Computed values

1. a-In–Ga–Zn–O with cation ratio In:Ga:Zn = 5:1:6, Zn atom (bonded to 4 O; 3.42 Å from the defect) at an O vacancy holding two H (charge 0; as two H on metals; the missing O was bonded to 2 In and 1 Ga; nearest metals Ga at 1.8 Å, In at 2.1 Å, Zn at 3.0 Å, In at 3.2 Å and Zn at 3.4 Å): LAK on r2SCAN geometries (remark: such values missed their lab check; a learned potential made the glass; includes a lasting rearrangement of the glass) ⁶⁷Zn quadrupole coupling constant (C_Q) 23.9 MHz
2. the reaction SiH4* + Cl* → SiH3* + HCl* on W(110): r2SCAN+rVV10//rev-vdW-DF2 (remark: the same calculation in rev-vdW-DF2 missed its lab check; only an estimate, as no saddle converged) ETS − EIS, with the reactants adsorbed separately as the initial state 2.32 eV